Calculated properties

With vdW-DF-cx, we obtain for CoNiRu (P3m1, no. 156) a density of states within about 0.2 eV of the Fermi energy of 1.463 states/eV per atom, a mean carrier speed at the Fermi energy of 2.994 10⁵ m/s, a spin polarization P close to the Fermi level of -18.74 % and a largest local spin magnetic moment μ_spin of 1.210 Bohr magnetons.